Task: estimate the r²SCAN+rVV10 result for a freestanding ZrO₂ membrane with (010) faces and 8 cation layers, derived from the antipolar orthorhombic Pbca polymorph (clean slab, indexed to a 10.1 × 5.3 × 5.1 Å bulk cell) (remark: not checked against measurements).
Answer: ECoN in cation layer 1 from the surface (mean of both sides) 5.2, ECoN in cation layer 2 from the surface (mean of both sides) 6.7, ECoN in cation layer 3 from the surface (mean of both sides) 6.9 and ECoN in cation layer 4 from the surface (mean of both sides) 6.8

Q: What does r²SCAN+rVV10 give for a free-standing (001) film of 6 cation layers cut from monoclinic (P21/c) Hf0.5Zr0.5O2 (Hf and Zr in alternate planes, with 2 H2O taken up on each face per 27 Å² cell) (remark: not checked against measurements; sensitive to the arrangement of H)?
A: The cation layer 1 effective coordination number (layers numbered from the higher-vacuum-level side) is 6.6, the cation layer 2 effective coordination number (layers numbered from the higher-vacuum-level side) is 6.7, the cation layer 3 effective coordination number (layers numbered from the higher-vacuum-level side) is 6.7, the cation layer 4 effective coordination number (layers numbered from the higher-vacuum-level side) is 6.7, the cation layer 5 effective coordination number (layers numbered from the higher-vacuum-level side) is 6.7 and the cation layer 6 effective coordination number (layers numbered from the higher-vacuum-level side) is 6.6.

Q: What does r²SCAN+rVV10 give for an unsupported (011) nanosheet comprising 8 cationic layers of orthorhombic Pca21-HfO₂ (polar axis along c, under -1.5% biaxial strain, 1 OH⁻ adsorbed on the positive surface and 1 H⁺ on the negative surface per 36 Å² cell) (remark: not checked against measurements)?
A: The cation layer 1 effective coordination number (layers numbered from the +P face) is 5.6, the cation layer 2 effective coordination number (layers numbered from the +P face) is 6.5, the cation layer 3 effective coordination number (layers numbered from the +P face) is 6.8, the cation layer 4 effective coordination number (layers numbered from the +P face) is 6.8, the cation layer 5 effective coordination number (layers numbered from the +P face) is 6.8 and the cation layer 6 effective coordination number (layers numbered from the +P face) is 6.8.